Computed values

monoclinic HfO2 (space group P21/c), Lu on Hf's site, charge -1, atom: O with 2 Hf at 2.00 to 2.08 Å and 1 Lu at 2.14 Å, 2.1 Å from the defect
functional: r2SCAN meta-GGA
ground-state q_Bader(O): -1.31 e
defect-induced change in the Bader charge on oxygen: -0.01 e

hydroxylated α-cristobalite SiO₂(101) (single silanols, 4.9 OH/nm²), surface O atom (bonded to H and Si, and to Ga of the adsorbate; level with the adsorbate-free surface's top heavy atom) beside the adsorbed product of the step O-GaEt2* → O-Ga(CH2CH2)* + C2H6 (earlier: GaEt3 binds at O-H and loses Et as C2H6), adsorbate coverage of 0.61 per nm²
functional: r²SCAN on r²SCAN+rVV10 geometries
remark: the product may have lower forms
ground-state partial charge on O from Bader analysis: -1.46 e
Bader atomic charge q(O) in the core-hole final state, hole charge counted: -0.91 e